Task: estimate the rev-vdW-DF2 result for RhCl(CO)2 on CH3-precovered Rh(211) (7.5 CH3/nm²) (1.07 nm² cell) (remark: the layer rearranges into a higher form than its reference, and a lower one may exist).
Answer: net Bader charge of the adsorbate -0.63 e, change in work function due to adsorption 0.51 eV and highest unscaled harmonic adsorbate frequency ω_max 1813 cm⁻¹

Task: estimate the rev-vdW-DF2 result for chd adsorbed on Mo(110) precovered with 2.3 acac per nm² (1.75 nm² cell, acac: acetylacetonate, chd: 1,3-cyclohexadiene) (remark: the layer has a lower arrangement that the search missed).
Answer: net Bader charge of the adsorbate -0.90 e, change in work function due to adsorption -0.35 eV and highest unscaled harmonic adsorbate frequency ω_max 3073 cm⁻¹

Q: What does rev-vdW-DF2 give for CH2CH2I adsorbed on the (111) face of iridium after preadsorption of 1.9 C5H4CH3 groups per nm² (1.61 nm² cell)?
A: The net Bader charge of the adsorbate is -0.01 e, the change in work function due to adsorption is -0.27 eV and the highest unscaled harmonic adsorbate frequency ω_max is 2997 cm⁻¹.

Q: What does rev-vdW-DF2 give for H2 on Si-terminated IrSi(011) (cell axes b < a < c) pre-covered with 15.3 Si/nm² (1.57 nm² cell) (remark: a stray imaginary mode, so a lower structure may lie near; the layer is metastable)?
A: The net Bader charge of the adsorbate is -0.01 e, the change in work function due to adsorption is -0.01 eV and the highest unscaled harmonic adsorbate frequency ω_max is 4257 cm⁻¹.

Q: What does r2SCAN+rVV10 give for CoCp2 adsorbed on θ-TaN(0001), with a full layer of NH in the places of the next N (coverage 1.12 per nm², intact) (remark: the program warned about an electronic state; an idealized termination)?
A: The net Bader charge of the adsorbate is 0.04 e, the adsorbate-induced work function change is -0.22 eV and the absolute value of the Hirshfeld magnetic moment on the adsorbate is 0.96 μ_B.

Q: What does rev-vdW-DF2 give for SiH3SiH2SiH2/iPr-dad-covered CoSi2(111) (Si-terminated, 0.7 iPr-dad/nm²) (1.49 nm² cell, iPr-dad: 1,4-diisopropyl-1,4-diazabutadiene) (remark: an adsorbed state may be short-lived)?
A: The net Bader charge of the adsorbate is -0.07 e, the change in work function due to adsorption is 0.24 eV and the highest unscaled harmonic adsorbate frequency ω_max is 2142 cm⁻¹.

Q: What does r2SCAN+rVV10 give for SiMe3(NMe2) adsorbed on β-Si3N4(0001) with 6.0 Si-H and 6.0 NH per nm² (coverage 0.67 per nm², intact)?
A: The net Bader charge of the adsorbate is 0.00 e and the E_vac(after adsorption) − E_vac(before adsorption) is -0.14 eV.

Task: estimate the rev-vdW-DF2 result for CH adsorbed on Si-terminated NbSi2(10-12) precovered with 3.9 Si per nm² (1.53 nm² cell) (remark: the surface itself rearranges; an adsorbed state may be short-lived; the search may have missed a lower arrangement of the layer).
Answer: net Bader charge of the adsorbate -1.77 e, change in work function due to adsorption 0.04 eV and highest unscaled harmonic adsorbate frequency ω_max 3080 cm⁻¹

Task: estimate the r2SCAN+rVV10 result for SiHMe3 adsorbed on fluorinated bixbyite Y2O3(111), with 3.1 bridging F per nm² (coverage 0.52 per nm², intact).
Answer: net Bader charge of the adsorbate -0.02 e and E_vac(after adsorption) − E_vac(before adsorption) -0.29 eV

Task: estimate the rev-vdW-DF2 result for (CH3)2NNH2 on C2H5-precovered Ru(0001) (4.9 C2H5/nm²) (1.02 nm² cell) (remark: the layer has a lower arrangement that the search missed; the search may have missed a lower arrangement of the layer).
Answer: net Bader charge of the adsorbate 0.08 e, change in work function due to adsorption -0.56 eV and highest unscaled harmonic adsorbate frequency ω_max 3307 cm⁻¹

Task: estimate the rev-vdW-DF2 result for CH3CCHCCH2 adsorbed on Al/Cu-terminated θ-CuAl2(101).
Answer: net Bader charge of the adsorbate -1.96 e, work function change upon adsorption at one adsorbate per 1.41 nm² -0.31 eV and highest unscaled harmonic adsorbate frequency ω_max 3010 cm⁻¹

Q: What does rev-vdW-DF2 give for Hf(N(CH3)2)(NH2)Cp adsorbed on Hf/N-terminated HfN(100)?
A: The net Bader charge of the adsorbate is -0.38 e, the work function change upon adsorption at one adsorbate per 1.54 nm² is -0.15 eV and the highest unscaled harmonic adsorbate frequency ω_max is 3405 cm⁻¹.

Q: What does rev-vdW-DF2 give for TiCpCl3 adsorbed on Si-terminated C54-TiSi2(111) precovered with 5.1 I per nm² (1.36 nm² cell)?
A: The net Bader charge of the adsorbate is -0.06 e, the change in work function due to adsorption is -0.43 eV and the highest unscaled harmonic adsorbate frequency ω_max is 3165 cm⁻¹.

Q: What does rev-vdW-DF2 give for CH3N(CH3)CH2C(CH3)O at Ni-terminated Ni2Si(100) (δ phase, b < a < c axis convention) precovered by 15.3 Si per nm² (1.05 nm² cell) (remark: the surface itself rearranges)?
A: The net Bader charge of the adsorbate is -1.41 e, the change in work function due to adsorption is -0.95 eV and the highest unscaled harmonic adsorbate frequency ω_max is 3052 cm⁻¹.

Q: What does rev-vdW-DF2 give for CN(ads) on (Al,Co)-terminated CoAl(110) with I preadsorbed at 3.3 nm⁻² (0.91 nm² cell)?
A: The net Bader charge of the adsorbate is -1.09 e, the change in work function due to adsorption is 0.14 eV and the highest unscaled harmonic adsorbate frequency ω_max is 1705 cm⁻¹.

Task: estimate the rev-vdW-DF2 result for Ni(dmap)2 adsorbed on Al/Ni-terminated NiAl(110) precovered with 1.8 dmap per nm² (1.64 nm² cell, dmap: 1-dimethylamino-2-propoxide) (remark: the search may have missed a lower arrangement of the layer).
Answer: net Bader charge of the adsorbate 0.00 e, change in work function due to adsorption -0.11 eV and highest unscaled harmonic adsorbate frequency ω_max 3062 cm⁻¹

Task: estimate the rev-vdW-DF2 result for PFO on Co(0001).
Answer: net Bader charge of the adsorbate -0.43 e, work function change upon adsorption at one adsorbate per 0.85 nm² 0.43 eV and highest unscaled harmonic adsorbate frequency ω_max 976 cm⁻¹

Q: What does r2SCAN+rVV10 give for SiH2Cl2 on AlN(0001) with 0.75 F per top Al atom (coverage 1.00 per nm², intact) (remark: the slab has an unscreened polarization field; at best metastable, as a reacted form is lower in r2SCAN+rVV10; a bond of the surface opens)?
A: The net Bader charge of the adsorbate is 0.07 e and the E_vac(after adsorption) − E_vac(before adsorption) is 0.23 eV.

Task: estimate the rev-vdW-DF2 result for the SiH2Cl2 adsorbate on the silicon-terminated (10-12) face of TaSi2 already covered by 11.8 additional silicon atoms per square nanometer (1.53 nm² cell).
Answer: net Bader charge of the adsorbate -0.07 e, change in work function due to adsorption 0.08 eV and highest unscaled harmonic adsorbate frequency ω_max 2210 cm⁻¹

Task: estimate the rev-vdW-DF2 result for adsorbed Ni(CO)4 on Si-terminated NiSi2(111) carrying 7.8 pre-adsorbed Cl per nm² (1.15 nm² cell).
Answer: net Bader charge of the adsorbate -0.01 e, change in work function due to adsorption 0.00 eV and highest unscaled harmonic adsorbate frequency ω_max 2102 cm⁻¹

Task: estimate the r2SCAN+rVV10 result for SiMe3Cl adsorbed on Ge(100)-(2×1), with one SH and one H on each dimer, and every SH on the same side of the row (coverage 0.78 per nm², intact).
Answer: net Bader charge of the adsorbate -0.01 e and E_vac(after adsorption) − E_vac(before adsorption) -0.42 eV

Task: estimate the rev-vdW-DF2 result for Al(CH3)2ClF adsorbed on Al-terminated D023-ZrAl3(110).
Answer: net Bader charge of the adsorbate -0.98 e, work function change upon adsorption at one adsorbate per 1.47 nm² 0.13 eV and highest unscaled harmonic adsorbate frequency ω_max 3009 cm⁻¹

Q: What does rev-vdW-DF2 give for single H atom on RuSi (CsCl type) (110) terminated by both Ru and Si, with 8.2 preadsorbed Cl per nm² (0.97 nm² cell) (remark: the surface itself rearranges; the layer rearranges into a lower form than its reference; the search may have missed a lower arrangement of the layer)?
A: The net Bader charge of the adsorbate is -0.20 e, the change in work function due to adsorption is -0.05 eV and the highest unscaled harmonic adsorbate frequency ω_max is 1811 cm⁻¹.

Q: What does rev-vdW-DF2 give for SiH4 on Ni/Si-terminated NiSi(111) with 1.7 preadsorbed CH2CHCH2 per nm² (1.16 nm² cell) (remark: it may split as it lands)?
A: The net Bader charge of the adsorbate is -0.05 e, the change in work function due to adsorption is 0.05 eV and the highest unscaled harmonic adsorbate frequency ω_max is 2096 cm⁻¹.